Simulation summary

We ran r2SCAN+rVV10 on the band of the Si-O stretch of OH bonded to Si (mixed with the bend of OH bonded to Si; the highest in wavenumber of 3 such; one mode per cell) at the reacting site after the step O-SiHCl2* + H2O → O-SiHCl(OH)* + HCl (earlier: SiHCl3 binds at O-H and loses Cl as HCl) on amorphous SiO2 with a surface OH density of 4.1 nm⁻² (1.5 nm² supercell) (remark: one small patch, and a learned potential made the glass; the product may have lower forms) and found that its average length of the stretching bonds is 1.611 Å, its longitudinal interatomic force constant (Cartesian IFC) of the bond is 29.1 eV/Å² and its proportion of the band due to the named motion is 57 %.